{"formula": "LaCo6Si4(0001) surface", "sg": "#187", "case": "Co3Si3 termination above LaCo3Si and, on the other side, LaCo3Si termination above Co3Si3", "xc": "r2SCAN", "mean surface energy [J/m²]": 2.03, "mean tensile surface stress averaged over directions [N/m]": 1.7}
{"formula": "Cu3Cr8SnS16(10-11) surface", "sg": "#160", "case": "2 S (out of 3 S) termination above S and Cu and, on the other side, S (out of 3 S) termination above Cr and 2 S", "xc": "r2SCAN", "mean surface energy [J/m²]": 0.80, "mean tensile surface stress averaged over directions [N/m]": 0.3}
{"formula": "ZrV6P4(20-21) surface", "sg": "#187", "case": "VP termination above 3 V and, on the other side, P termination above 2 P", "xc": "r2SCAN", "mean surface energy [J/m²]": 1.86, "mean tensile surface stress averaged over directions [N/m]": 1.1}
{"formula": "Ge3SeS2(001) surface", "sg": "#11", "case": "S termination above Ge and, on the other side, Se termination above Ge", "xc": "r2SCAN+rVV10", "mean surface energy [J/m²]": 0.29, "mean tensile surface stress averaged over directions [N/m]": 0.5}